{"compound": "freestanding HfO2 membrane with (110) faces and 8 cation layers, derived from the tetragonal P42/nmc polymorph", "system": "hkl in the 3.6 × 3.6 × 5.2 Å cell setting, O → 2 F substitution at a coverage of 2 per 26 Å² on each surface", "method": "PBEsol on r2SCAN+rVV10 geometries", "remark": "not checked against measurements", "ΔE_bulk of the parent phase relative to the m-phase (P21/c) [meV per cation]": 134.8}
{"compound": "isolated slab with 8 metal-atom layers built from bulk ferroelectric Pca21 ZrO2 in the (111) orientation", "system": "polarization axis c, lattice free to relax in plane, areas based on the as-cleaved geometry, adsorbate-free", "method": "r2SCAN+rVV10", "remark": "not checked against measurements", "ΔE_bulk of the parent phase relative to the m-phase (P21/c) [meV per cation]": 34.8, "E_vac(P+ face) − E_vac(P− face) [eV]": -2.71}